DFT (r2SCAN) predicts that LiSc₂O₃ in C2/m has a ΔHf of -3.18 eV/atom.
DFT (r2SCAN) predicts that Be4B6O12S in I-43m has a ΔHf of -2.62 eV/atom.
DFT (r2SCAN) gives Sc₄Co₂Cd₂In₃ in P2/m a ΔHf of -0.36 eV/atom.
rev-vdW-DF2 gives Rb₆PtGe₂O₂S₆ in P-1 a ΔHf of -1.20 eV/atom.
DFT (r2SCAN) gives Pb₄Ti₃VO₁₂ in I4mm a ΔHf of -2.44 eV/atom.
DFT (r2SCAN) predicts that NaBaNb₂O₆ in Fm-3m has a ΔHf of -2.95 eV/atom.
r2SCAN+rVV10 gives Re2AgB3 in P-3m1 a ΔHf of -0.22 eV/atom.
DFT (r2SCAN) predicts that SrRhAl₃Si₃ in Pmm2 has a ΔHf of -0.50 eV/atom.
DFT (r2SCAN) predicts that KAgZn₂As₂Se₆ in I222 has a ΔHf of -0.56 eV/atom.
DFT (r2SCAN) predicts that Ga₂Al₂GeO₈ in C2/m has a ΔHf of -2.50 eV/atom.
DFT (r2SCAN) predicts that MgGeP2 in I-42d has a ΔHf of -0.40 eV/atom.
DFT (r2SCAN) predicts that Ac₂Te₃S₂ in C2 has a ΔHf of -1.60 eV/atom.
r2SCAN+rVV10 predicts that CuCdSi₃Sb₅ in P1 has a ΔHf of 0.12 eV/atom.
vdW-DF-cx predicts that RhSeBr in R3m has a ΔHf of -0.42 eV/atom.
hybrid DFT (HSE06) gives Ca₄Ta₆O₁₉ in I23 a ΔHf of -3.03 eV/atom.
rev-vdW-DF2 gives As2Te3 in P63/mmc (no spin) a ΔHf of 0.01 eV/atom. In experiments on As2Te3 (C2/m), the formation enthalpy is -9 kcal/mol (298 K).